Au3CsO2 [P-3m1] / PBEsol / bulk elastic modulus: 12 GPa
TaFeSe2Te2 [P-6m2] / rVV10 / ρ: 7.589 g cm⁻³ / mean nearest-neighbour distance: 2.637 angstrom / a-axis length: 3.544 angstrom / unit cell dimension c: 13.08 angstrom / avg. NN distance at the Fe site (6 neighbors): 2.629 angstrom